Simulation summary

crystal & case & theory & remark & electron affinity [eV] \\
\hline
AsSbSe$_2$Te & 2D sheet, two layers, parallel, Se over Se & HSE06@PBE & doubtful & 4.58 \\
Bi$_2$Se$_3$ & 2D sheet & LDA & - & 5.15 \\